DFT results

With PBE, we obtain for neutral Hg_{Se} in Cd₂HgSeTe₂ (space group P3m1) (24-atom cell, μ_i = μ_i(pure element)) a formation energy of 2.39 eV.

With LAK, we obtain for neutral Oᵢ in HfZrMo₂Si₂ (space group Pmc2₁) (24-atom cell, μ_i = μ_i(pure element)) (remark: doubtful: it includes the strain energy of another functional's geometry) a formation energy of -2.35 eV.

With r2SCAN, we obtain for neutral V_{Ta} in a sheet of TaS₂ (36-atom supercell, S-rich conditions) (remark: doubtful) a formation energy of -0.21 eV.

Calculations on a neutral Ni vacancy (site 1 of 3) in PdNi3Si4 (space group P21/m) (32-atom cell, from the pure elements) with PBE yield a formation energy of 1.82 eV.